First-principles data

tetragonal perovskite O3SnSr, -3% biaxial strain in the (001) plane; r²SCAN (remark: doubtful); harmonic average of the effective mass of holes over crystal directions: 1.594 m₀